NbWSe5 (P21/m, no. 11), +2.4% (100) biaxial strain, out-of-plane dimension fixed | rev-vdW-DF2 | density of states within about 0.4 eV of the Fermi level 0.233 states/eV per atom | energy relative to the unstrained cell 11.64 meV/atom | mean in-plane stress, positive in tension 3.469 GPa
Ta4Al2CN (P-3m1, no. 164) | OFR2 | density of states within about 0.4 eV of the Fermi level 0.301 states/eV per atom